Calculated properties

At the r2SCAN meta-GGA level, NaZrAsO5 (space group C2/c) shows a mean distance from the Na site to its 7 nearest neighbours of 2.581 Å.